Calculations on a neutral Si-on-Cd antisite (site 1 of 2) in Cd4GeSiO8 in P2/m (28-atom cell) with r2SCAN yield a mean radial shift ⟨Δr⟩ of the defect's first neighbours (negative if inward) of -0.222 Å and a largest displacement magnitude among host-lattice atoms of 0.508 Å.
Calculations on neutral antisite In on the Ti sublattice in TiIr2In in I4/mmm, No. 139 (32-atom simulation cell) with r2SCAN yield a mean radial shift ⟨Δr⟩ of the defect's first neighbours (negative if inward) of 0.037 Å and a largest displacement magnitude among host-lattice atoms of 0.045 Å.
With r2SCAN, we obtain for a neutral Ge-on-Si antisite (next to 4 Ge) in SiGe in R3 (32-atom cell) a mean radial shift ⟨Δr⟩ of the defect's first neighbours (negative if inward) of 0.044 Å and a largest displacement magnitude among host-lattice atoms of 0.046 Å.
Calculations on a neutral Se vacancy (next to 3 Cr and 1 Cu) in Cu2Cr3SbSe8 in R-3m, No. 166 (28-atom simulation cell) with r2SCAN yield a mean radial shift ⟨Δr⟩ of the defect's first neighbours (negative if inward) of 0.277 Å and a largest displacement magnitude among host-lattice atoms of 0.638 Å.
Calculations on a neutral Sb vacancy in InSbGeTe4 in R3m (28-atom cell) with r²SCAN+rVV10 yield a mean radial shift ⟨Δr⟩ of the defect's first neighbours (negative if inward) of -0.011 Å and a largest displacement magnitude among host-lattice atoms of 0.251 Å.
Calculations on a neutral Ga vacancy (site 1 of 2) in Ga5AlAs6 in P31m, No. 157 (36-atom simulation cell) with r2SCAN yield a mean radial shift ⟨Δr⟩ of the defect's first neighbours (negative if inward) of -0.152 Å and a largest displacement magnitude among host-lattice atoms of 0.242 Å.
Calculations on a neutral Zr vacancy (site 3 of 4) in Zr3CN2 in P-6m2, No. 187 (36-atom simulation cell) with r2SCAN yield a mean radial shift ⟨Δr⟩ of the defect's first neighbours (negative if inward) of 0.104 Å and a largest displacement magnitude among host-lattice atoms of 0.108 Å.
With r2SCAN, we obtain for neutral antisite Zr on the Cr sublattice in ZrTi3CrC5 in R3m, No. 160 (40-atom simulation cell) a mean radial shift ⟨Δr⟩ of the defect's first neighbours (negative if inward) of 0.116 Å and a largest displacement magnitude among host-lattice atoms of 0.128 Å.